Calculated properties

extra Ir atom in amorphous SiO₂ with one OH group per six Si, energetically preferred site of each cell, arithmetic mean over cells by DD-PBE0 on r2SCAN geometries (remark: not checked against measurements; the glass is a bond-switching model; this method may prefer other sites) → (2+/+) double donor level above the valence band 4.45 eV, (+/0) donor level above the valence band 5.27 eV
O vacancy with added N near the amorphous HfO₂/amorphous SiO₂ interface (model 2), a-HfO₂ side of interface 1, d = 1.0 Å by HISS (remark: one site in one model; a lower structure may be missing; includes a wider rearrangement of the stack; an unsure charge correction; not checked against measurements) → binding energy with respect to atomic N (positive = exothermic binding) at E_F = E_V of amorphous HfO₂ 8.55 eV